orthorhombic CsAuCaTe2 [Cmme]; SevenNet-0 (machine-learned potential); lowest optical phonon at the zone centre (negative if imaginary): 10.01 cm⁻¹
monoclinic InGa3N3As [Cm], (010)-plane biaxial strain: +1%; r2SCAN (remark: without LO-TO splitting); top optical phonon: 598 cm-1
tetragonal Zr2Nb2Cu [I4/mmm]; PBEsol; volume: 18 Å³/atom
orthorhombic CsNa2Bi [Pmmn], at a pressure of 3 GPa; PBEsol (remark: doubtful: the result may have an error that comes from the set-up or the analysis; without LO-TO splitting); top optical phonon: 175 cm-1
trigonal LaPtSbO6 [P312], (0001)-plane biaxial strain: -0.8%; LDA; energy relative to the unstrained cell: 1.428 meV/atom; mean in-plane stress, positive in tension: -2.048 GPa
monoclinic Sc2Ti4O11 [C2/m]; HSE06; density: 3.817 g/cm³; mean distance to the nearest neighbour: 1.865 Å; lattice constant a: 14.96 Å; lattice constant b: 3.548 Å; lattice constant c: 9.684 Å; β of the conventional cell: 129.3 °
cubic La2ZnSi [Fm-3m], in the La2AgSi lattice; r2SCAN; mean distance to the nearest neighbour: 3.260 Å; mean distance from the Zn site to its 8 nearest neighbours: 3.260 Å
orthorhombic ordered Sc1.5In0.5YN3 [Pmmm]; DSH; calculated band gap: 1.6 eV
tetragonal CaMgLaAg [P4mm]; HSE06; bulk modulus: 34 GPa
trigonal LaHfNbO6 [P-31c], (0001)-plane biaxial strain: -1%; PBEsol (remark: without LO-TO splitting); top optical phonon: 715 cm-1
cubic MnIn4 [Im-3m]; PBEsol; net moment: 0.0 μB/atom
stannite Cu2MnGeSe4; r2SCAN; largest spin moment on one atom: 4.406 μB
monoclinic In2AgZn [Pm], in the Au2AgZn lattice; PBEsol; mean distance to the nearest neighbour: 2.691 Å; mean distance from the In site to its 13 nearest neighbours: 2.915 Å
trigonal TiSi2C3 [P3m1], at a pressure of 5 GPa; GW (G₀W₀@PBE); calculated smallest direct gap: 1.855 eV
L10 PtPd [P4/mmm]; r2SCAN; density of states within about 0.2 eV of the Fermi level: 1.730 states/eV per atom; mean Fermi velocity: 3.474 10⁵ m/s; Drude plasma energy (mean over directions): 7.700 eV; Drude plasma energy (in the basal plane): 7.830 eV; Drude plasma energy (along c): 7.433 eV; resistivity times mean free path, ρλ (mean over directions): 4.326 10⁻¹⁶ Ω m²
tetragonal Pd4Ni [I4/mmm], uniaxial [110] strain of -1%; PBEsol; volume: 14 Å³/atom
trigonal Ag2CuAl9 [P-3m1]; PET-OMat-S (machine-learned potential); volume: 16 Å³/atom
tetragonal TaZnAl2 [P4/mmm]; r2SCAN+rVV10; volume: 15 Å³/atom
monoclinic BaMgSn2Te4 [P2/m]; r2SCAN; mean distance from the Mg site to its 6 nearest neighbours: 3.149 Å
GaPS2Se2 [C2]; PET-OMat-S+D3(BJ) (machine-learned potential); lowest optical phonon at the zone centre (negative if imaginary): 54.86 cm⁻¹
Ba2ZrPdO6 [Fm-3m]; LDA (remark: doubtful); static permittivity: 21
triclinic Ba2IrBiO6 [P-1]; PBEsol (remark: without LO-TO splitting); top optical phonon: 678 cm-1
monoclinic AuNCO [P21/m], in the AgNCO lattice; rev-vdW-DF2; calculated smallest direct gap: 2.857 eV
hexagonal Ta2NbN3 [P63/mmc]; LDA; density of states within about 0.4 eV of the Fermi level: 0.266 states/eV per atom
SrGa3Al [I4mm]; r2SCAN+rVV10+SOC; density of states within about 0.2 eV of the Fermi level: 0.196 states/eV per atom
orthorhombic WMo5 [Cmmm]; LDA; density of states within about 0.2 eV of the Fermi level: 0.620 states/eV per atom
rhombohedral Sr2AuO2Br [R-3m]; SevenNet-l3i5 (machine-learned potential); elastic constant C44: 11.54 GPa; Poisson's ratio (Hill average): 0.350; longitudinal speed of sound in a polycrystal: 3.489 km/s; transverse speed of sound in a polycrystal: 1.677 km/s; elastic Debye temperature: 195.3 K
HfZrN2O [I4mm]; HSE06; calculated smallest direct gap: 2.994 eV
Y2ScInN4 [Cmmm]; PET-OMat-S (machine-learned potential); volume: 14 Å³/atom
monoclinic ordered Al0.5Ga0.5SbO4 [P2], (001) biaxial strain, ε_∥ = +1%, ε_⊥ = 0; DD-r2SCANH; calculated band gap: 4.7 eV
monoclinic Sr2SnI6 [C2/m], (001)-plane biaxial strain: +1.5%; LDA; lowest optical phonon at the zone centre (negative if imaginary): 11.25 cm⁻¹
tetragonal BaAgCuAs2 [I-4m2], in the BaMgCuAs2 lattice; WC; density of states within about 0.2 eV of the Fermi level: 0.523 states/eV per atom